Simulation summary

| Compound | Symmetry | Case | Method | Remark | Result |
|---|---|---|---|---|---|
| cubic CoSi | P2$_1$3 | O bound to the Co vacancy, 2 Si and 1 Co around the oxygen atom | r²SCAN | rough, from a coarse k-mesh | trace of the relaxation volume tensor 3.3 Å³ |
| rhombohedral MoAl$_5$ | R$\bar{3}$c | aluminum monovacancy (V$_{\mathrm{Al}}$), Wyckoff multiplicity 12, site symmetry 3. | r²SCAN | - | defect relaxation volume (192-site supercell) -3.6 Å³ |
| wurtzite ZnO | P63mc | interstitial Na, in the lowest form on its migration path | r²SCAN | a rival form or path lies close; not checked against measurements | charge-state +1 relaxation volume, Fermi level pinned to the valence band edge 10.8 Å³; relaxation volume ΔV$_{rel}$ of the +1 charge state, Fermi energy at the conduction band edge 12.5 Å³ |
| zincblende SiGe | - | calcium interstitial (Ca$_{\mathrm{i}}$), chemically ordered alloy, most stable configuration on the diffusion path | HSE06 | not checked against measurements | charge-state +2 relaxation volume, Fermi level pinned to the valence band edge 26.8 Å³; relaxation volume ΔV$_{rel}$ of the +2 charge state, Fermi energy at the conduction band edge 21.2 Å³ |
| beta-Si$_3$N$_4$ | - | hydrogen–phosphorus defect pair (H$_{\mathrm{i}}$–P$_{\mathrm{Si}}$), most favourable atomic arrangement for each defect charge | HSE06 | not checked against measurements | charge-state -2 relaxation volume, Fermi level pinned to the valence band edge 6.7 Å³; relaxation volume ΔV$_{rel}$ of the -2 charge state, Fermi energy at the conduction band edge 2.3 Å³; formation energy shift per percent of tensile biaxial (001) strain, q = -2, at E$_F$ = E$_V$ -126 meV/%; strain derivative of the defect formation energy for uniaxial stress along [100] (tensile strain positive), charge state -2, E$_F$ at the VBM, minimum over defect orientations -71 meV/%; strain coefficient of the formation energy (tension positive) for uniaxial loading along [100] with free lateral relaxation, most positive over orientations, charge -2, Fermi level at E$_V$ 22 meV/% |
| tetragonal Mo$_5$Si$_3$ | I4/mcm | antisite–interstitial pair (Mo_Si + Si_i), lowest-energy configuration found | r²SCAN | - | defect relaxation volume (128-site supercell) 21.8 Å³ |
| cubic ScAl$_3$ | Pm$\bar{3}$m | rhenium replacing scandium (Re$_{\mathrm{Sc}}$) | r²SCAN | - | defect relaxation volume (216-site supercell) -12.1 Å³; distance from the point-defect atom to the closest aluminum atom 2.82 angstrom; Bader charge on the Re point-defect atom -3.41 e |
| C54-TiSi$_2$ | - | phosphorus replacing silicon (P$_{\mathrm{Si}}$) | r²SCAN | not checked against measurements | trace of the relaxation volume tensor -1.4 Å³; rate of change of formation energy with (001) in-plane biaxial tensile strain 10 meV/%; dE_f/dε (uniaxial stress ∥ [100], tensile ε > 0) 5 meV/% |
| 3C-SiC | - | lanthanum interstitial (La$_{\mathrm{i}}$), in the energetically most favorable arrangement on its migration route | r²SCAN | not checked against measurements | charge-state +3 relaxation volume, Fermi level pinned to the valence band edge 26.0 Å³; relaxation volume ΔV$_{rel}$ of the +3 charge state, Fermi energy at the conduction band edge 24.6 Å³ |
| Si | - | yttrium substitutional (Y$_{\mathrm{Si}}$), most favourable atomic arrangement for each defect charge | r²SCAN | - | charge-state -1 relaxation volume, Fermi level pinned to the valence band edge 9.4 Å³; relaxation volume ΔV$_{rel}$ of the -1 charge state, Fermi energy at the conduction band edge 12.2 Å³; formation energy shift per percent of tensile biaxial (001) strain, q = -1, at E$_F$ = E$_V$ -72 meV/%; strain derivative of the defect formation energy for uniaxial stress along [110] (tensile strain positive), charge state -1, E$_F$ at the VBM, minimum over defect orientations -40 meV/%; strain coefficient of the formation energy (tension positive) for uniaxial loading along [110] with free lateral relaxation, most positive over orientations, charge -1, Fermi level at E$_V$ -27 meV/% |
| cubic Sc$_2$O$_3$ | - | hydrogen–vacancy defect pair (H$_{\mathrm{i}}$–V$_{\mathrm{Sc}}$), most favourable atomic arrangement for each defect charge | r²SCAN | not checked against measurements | charge-state -2 relaxation volume, Fermi level pinned to the valence band edge 4.8 Å³; relaxation volume ΔV$_{rel}$ of the -2 charge state, Fermi energy at the conduction band edge 2.2 Å³; lowest (most negative or least positive) strain derivative of the formation energy among defect orientations, (001) biaxial tension, charge state -2, Fermi level at the valence band maximum -97 meV/%; biaxial strain coefficient of the defect formation energy ((001) plane, tensile positive), highest value over all orientations, charge state -2, Fermi energy at the valence-band edge -26 meV/%; strain derivative of the defect formation energy for uniaxial stress along [110] (tensile strain positive), charge state -2, E$_F$ at the VBM, minimum over defect orientations -42 meV/%; strain coefficient of the formation energy (tension positive) for uniaxial loading along [110] with free lateral relaxation, most positive over orientations, charge -2, Fermi level at E$_V$ 20 meV/% |
| beta-Ga$_2$O$_3$ | - | magnesium–fluorine defect pair (Mg$_{\mathrm{Ga}}$–F$_{\mathrm{O}}$), most favourable atomic arrangement for each defect charge | HSE06 | not checked against measurements | charge-state +1 relaxation volume, Fermi level pinned to the valence band edge 4.9 Å³; relaxation volume ΔV$_{rel}$ of the +1 charge state, Fermi energy at the conduction band edge 12.3 Å³ |
| θ-CuAl2 | I4/mcm | Sn on Cu's site | r²SCAN | not checked against measurements | trace of the relaxation volume tensor 20.0 Å³; rate of change of formation energy with (001) in-plane biaxial tensile strain -120 meV/%; dE_f/dε (uniaxial stress ∥ [100], tensile ε > 0) -38 meV/% |
| tetragonal VAl$_3$ | I4/mmm | aluminum monovacancy (v$_{\mathrm{Al}}$), D022, mult. 4, site sym. -4m2 | r²SCAN | - | defect relaxation volume (108-site supercell) -3.4 Å³ |
| orthorhombic ZrSi$_2$ | Cmcm | phosphorus replacing silicon (P$_{\mathrm{Si}}$), 4c silicon site, first neighbor another silicon atom 2.39 Å away | r²SCAN | - | defect relaxation volume (216-site supercell) -1.6 Å³; distance from the point-defect atom to the closest silicon atom 2.40 angstrom; distance of the P defect atom from the centre of its site 0.07 angstrom; Bader charge on the P point-defect atom -1.48 e |
| orthorhombic Si$_2$N$_2$O | Cmc2$_1$ | aluminum interstitial (Al$_{\mathrm{i}}$), in the energetically most favorable arrangement on its migration route | PBEsol | not checked against measurements | charge-state +1 relaxation volume, Fermi level pinned to the valence band edge 8.8 Å³; relaxation volume ΔV$_{rel}$ of the +1 charge state, Fermi energy at the conduction band edge 19.2 Å³ |
| rhombohedral LaAlO3 | R-3c | Cu on Al's site, in its lowest form at each charge | r²SCAN | rough, as the host's stress is far from linear; not checked against measurements | charge-state -2 relaxation volume, Fermi level pinned to the valence band edge 14.1 Å³; relaxation volume ΔV$_{rel}$ of the -2 charge state, Fermi energy at the conduction band edge 16.0 Å³; formation energy shift per percent of tensile biaxial (001) strain, q = -2, at E$_F$ = E$_V$ -292 meV/%; formation energy change per unit tensile strain under [100] uniaxial stress, q = -2, E$_F$ at the valence band maximum -66 meV/% |
| AlN | - | calcium replacing aluminum (Ca$_{\mathrm{Al}}$), most favourable atomic arrangement for each defect charge | r²SCAN | not checked against measurements | relaxation volume in charge state 0 12.1 Å³; rate of change of formation energy with (001) in-plane biaxial tensile strain at charge 0 -274 meV/%; strain derivative of the defect formation energy under uniaxial tension along [100], charge state 0 -98 meV/% |
| Ge | - | hafnium substitutional (Hf$_{\mathrm{Ge}}$), most favourable atomic arrangement for each defect charge | HSE06 | - | relaxation volume in charge state 0 15.2 Å³; rate of change of formation energy with (001) in-plane biaxial tensile strain at charge 0 -89 meV/%; strain derivative of the defect formation energy under uniaxial tension along [110], charge state 0 -44 meV/% |
| HfSiO4 | I41/amd | Y on Hf's site, in its lowest form at each charge | DD-r2SCAN | not checked against measurements | charge-state -1 relaxation volume, Fermi level pinned to the valence band edge 9.0 Å³; relaxation volume ΔV$_{rel}$ of the -1 charge state, Fermi energy at the conduction band edge 5.1 Å³; formation energy shift per percent of tensile biaxial (001) strain, q = -1, at E$_F$ = E$_V$ -189 meV/%; formation energy change per unit tensile strain under [100] uniaxial stress, q = -1, E$_F$ at the valence band maximum -90 meV/% |
| monoclinic ZrO2 | P21/c | Fe on Zr's site, in its lowest form at each charge | DD-r2SCAN | the spin is unsure; not checked against measurements | relaxation volume in charge state 0 -2.7 Å³ |
| hexagonal close-packed Ti | - | magnesium substitutional (Mg$_{\mathrm{Ti}}$) | r²SCAN | the same calculation in PBEsol missed its lab check | trace of the relaxation volume tensor 2.7 Å³; rate of change of formation energy with (001) in-plane biaxial tensile strain -11 meV/%; dE_f/dε (uniaxial stress ∥ [100], tensile ε > 0) -3 meV/% |
| Cu | - | ruthenium substitutional (Ru$_{\mathrm{Cu}}$) | r²SCAN | the same calculation in PBEsol missed its lab check | trace of the relaxation volume tensor 3.1 Å³; rate of change of formation energy with (111) in-plane biaxial tensile strain -40 meV/%; dE_f/dε (uniaxial stress ∥ [100], tensile ε > 0) -5 meV/% |
| baddeleyite-type HfO$_2$ | - | oxygen monovacancy (V$_{\mathrm{O}}$), most favourable atomic arrangement for each defect charge | HSE06 | not checked against measurements | charge-state +2 relaxation volume, Fermi level pinned to the valence band edge 0.5 Å³; relaxation volume ΔV$_{rel}$ of the +2 charge state, Fermi energy at the conduction band edge 0.7 Å³; formation energy shift per percent of tensile biaxial (001) strain, q = +2, at E$_F$ = E$_V$ 42 meV/%; formation energy change per unit tensile strain under [100] uniaxial stress, q = +2, E$_F$ at the valence band maximum 45 meV/% |
| rocksalt TiC | - | tantalum replacing titanium (Ta$_{\mathrm{Ti}}$) | r²SCAN | not checked against measurements | trace of the relaxation volume tensor 2.2 Å³; rate of change of formation energy with (001) in-plane biaxial tensile strain -54 meV/%; dE_f/dε (uniaxial stress ∥ [100], tensile ε > 0) -22 meV/% |
| cubic Ag | Fm$\bar{3}$m | Zn substituting for Ag at an intrinsic stacking fault (ISF) on (111) | r2SCAN (VASP) | - | V$_{rel}$ (far from the fault) -3.0 Å³ |
| cubic Y$_2$O$_3$ | Ia$\bar{3}$ | oxygen monovacancy (V$_{\mathrm{O}}$), most favourable atomic arrangement for each defect charge | HSE06 | not checked against measurements | relaxation volume in charge state 0 1.4 Å³; lowest (most negative or least positive) strain derivative of the formation energy among defect orientations, (001) biaxial tension, q = 0 -22 meV/%; biaxial strain coefficient of the defect formation energy ((001) plane, tensile positive), highest value over all orientations, charge state 0 -7 meV/%; lowest slope of formation energy vs. tensile strain among defect orientations, uniaxial stress along [110], charge 0 -14 meV/%; strain derivative of the defect formation energy for uniaxial stress along [110] (tensile strain positive), charge state 0, maximum over defect orientations 3 meV/% |
| B2 NiAl | Pm-3m | Cr on Al's site | r²SCAN | not checked against measurements | trace of the relaxation volume tensor 1.4 Å³; m$_{loc}$ (solute) 3.0 Bohr magnetons; difference in total spin moment between the defective and perfect supercells, M(defect) − M(perfect) 3.8 Bohr magnetons; rate of change of formation energy with (001) in-plane biaxial tensile strain -11 meV/%; dE_f/dε (uniaxial stress ∥ [100], tensile ε > 0) -3 meV/% |
| fluorite-type CoSi$_2$ | - | tungsten replacing cobalt (W$_{\mathrm{Co}}$) | r²SCAN | not checked against measurements | trace of the relaxation volume tensor 10.6 Å³; minimum dE_f/dε over defect orientations for biaxial tensile strain in the (001) plane -306 meV/%; (dE_f/dε_∥)_max over orientations, (001) biaxial strain, tension positive -2 meV/%; strain derivative of the defect formation energy for uniaxial stress along [100] (tensile strain positive), minimum over defect orientations -96 meV/%; strain derivative of the defect formation energy for uniaxial stress along [100] (tensile strain positive), maximum over defect orientations 94 meV/% |
| diamond (C) | - | aluminum substitutional (Al$_{\mathrm{C}}$), most favourable atomic arrangement for each defect charge | DD-r2SCAN | - | relaxation volume in charge state 0 10.1 Å³; rate of change of formation energy with (001) in-plane biaxial tensile strain at charge 0 -528 meV/%; lowest slope of formation energy vs. tensile strain among defect orientations, uniaxial stress along [110], charge 0 -291 meV/%; strain derivative of the defect formation energy for uniaxial stress along [110] (tensile strain positive), charge state 0, maximum over defect orientations -232 meV/% |
| cubic RhSi | P2$_1$3 | N substituting for Si in an off-center position | r²SCAN | - | defect relaxation volume (216-site supercell) 4.1 Å³; distance from the point-defect atom to the closest silicon atom 1.72 angstrom; distance of the N defect atom from the centre of its site 1.42 angstrom; Bader charge on the N point-defect atom -1.46 e |
| hcp Ru | P63/mmc | Ti on Ru's site | r²SCAN | the same calculation in PBEsol missed its lab check | trace of the relaxation volume tensor 1.8 Å³; rate of change of formation energy with (001) in-plane biaxial tensile strain -32 meV/%; dE_f/dε (uniaxial stress ∥ [100], tensile ε > 0) -12 meV/% |